Crystal & Symmetry & Method & Remark & net spin moment [μ_B/atom] & experimental value \\
\hline
Bi$_{7}$Si$_{8}$BO$_{28}$ & C2, monoclinic & r2SCANh & - & 0.00 & - \\
Mo$_{8}$Zr$_{7}$FeO$_{32}$ & C2, monoclinic & r2SCAN+U & - & 0.21 & - \\
BiSb$_{3}$F$_{20}$ & C2, monoclinic & r2SCAN+rVV10 & - & 0.00 & - \\
In$_{3}$Bi$_{2}$S$_{7}$ & Cmc2$_{1}$, orthorhombic & r2SCAN+rVV10 & - & 0.00 & - \\
GaIn$_{2}$Cu$_{3}$Se$_{6}$ & C2, monoclinic & r2SCAN+rVV10 & - & 0.00 & - \\
HgZrS2 & C2/m & HSE06+D3 & - & 0.00 & - \\
Al$_{4}$CuPt & P4/mmm, tetragonal & DFT (r2SCAN) & - & 0.00 & - \\
ZrAs & P213 & DFT (r2SCAN) & - & 0.00 & - \\
NbTaSe & P4/nmm, tetragonal & rev-vdW-DF2 & - & 0.00 & - \\
Bi12SnO20 & I23 & hybrid DFT (HSE06) & - & 0.00 & - \\
Sc$_{5}$As$_{3}$ & Pnma, orthorhombic & DFT (r2SCAN) & - & 0.00 & - \\
AgSmSi & P-62m, hexagonal & DFT (r2SCAN) & 4f moments left out & 0.00 & - \\
Zn$_{3}$Cs$_{2}$GeSb$_{4}$ & C222, orthorhombic & DFT (r2SCAN) & - & 0.00 & - \\
GaGeS & P-3m1, trigonal & r2SCAN+rVV10 & - & 0.00 & - \\
RuIn$_{7}$Hg$_{16}$Ag$_{8}$Se$_{32}$ & P1, triclinic & r2SCAN+rVV10 & the magnetic order is undecided & 0.00 & - \\
PdSrGe$_{3}$ & I4mm, tetragonal & r2SCAN+rVV10 & - & 0.00 & - \\
LaGe$_{2}$ & Cmcm, orthorhombic & DFT (r2SCAN) & - & 0.00 & - \\
Pt$_{3}$Mn & I4/mmm, tetragonal & DFT (r2SCAN) & - & 0.00 & Pt3Mn (Cu3Au type, Pm-3m): saturation moment per atom = 1.03 μB (77 K) \\
GaCuTeSe & Cc, monoclinic & DFT (r2SCAN) & - & 0.00 & - \\
NiIr14 & P42/mnm & DFT (r2SCAN) & - & 0.00 & - \\
SnInAg$_{5}$ & C2/c, monoclinic & DFT (r2SCAN) & - & 0.00 & - \\
Al$_{3}$Ba$_{4}$Si$_{5}$ & P-6m2, hexagonal & r2SCAN+rVV10 & - & 0.00 & - \\
Sb$_{4}$Te$_{3}$Se$_{3}$ & R3m, rhombohedral & r2SCAN+rVV10 & - & 0.00 & - \\
BiSc$_{3}$O & Pm-3m, cubic & r2SCAN+rVV10 & the magnetic order is undecided & 0.41 & - \\
Bi$_{2}$SeS$_{2}$ & Pnma, orthorhombic & rev-vdW-DF2 & - & 0.00 & - \\
CdY$_{4}$S$_{2}$ & Cmcm, orthorhombic & DFT (PBEsol) & - & 0.00 & - \\
OsTaZr & Imma, orthorhombic & DFT (r2SCAN) & - & 0.00 & - \\
Hf$_{2}$RbBr$_{9}$ & P2/c, monoclinic & r2SCAN+rVV10 & - & 0.00 & - \\
double perovskite IrMgLa$_{2}$O$_{6}$ & - & DFT (r2SCAN) & - & 0.00 & - \\
ZnKPO$_{4}$ & P2$_{1}$, monoclinic & DFT (r2SCAN) & - & 0.00 & - \\
ZnRhBa$_{2}$ & P6$_{3}$/mmc, hexagonal & vdW-DF-cx & - & 0.00 & - \\
Co2ZnB & C2/m & DFT (PBEsol) & - & 0.00 & - \\